DFT results

DFT-LDA predicts that an antiparallel bilayer of ZrS2 on H-MoTe2 in AbA CbA stacking (sites lettered from the bottom, anions in capitals, strained to a common lattice) (remark: not checked against measurements; rough, as the gap is nearly or fully closed) has a stacking energy relative to AbA BaC of -34.84 meV per unit cell, a vertical distance between the nearest atomic planes of adjacent layers of 2.911 Å, a ΔV (top vacuum − bottom vacuum) of -525.5 mV, an interlayer shear mode (SM) frequency for rigid layers of 23.5 cm^-1 and a LB mode frequency (rigid-layer approximation) of 39.3 cm^-1. optB86b-vdW gives an antiparallel bilayer of HfS2 on H-MoTe2 in AbA AcB stacking (sites lettered from the bottom, anions in capitals, strained to a common lattice) (remark: not checked against measurements; rough, as the gap is nearly or fully closed; sensitive to the choice of valence shells) a stacking energy relative to AbA BaC of 66.87 meV per unit cell and a vertical distance between the nearest atomic planes of adjacent layers of 3.769 Å. optB86b-vdW gives an antiparallel bilayer of CdI2-type ZnCl2 on H-MoTe2 in AbA CbA stacking (sites lettered from the bottom, anions in capitals, strained to a common lattice) (remark: not checked against measurements; sensitive to the choice of valence shells) a stacking energy relative to AbA BaC of 6.59 meV per unit cell and a vertical distance between the nearest atomic planes of adjacent layers of 3.410 Å.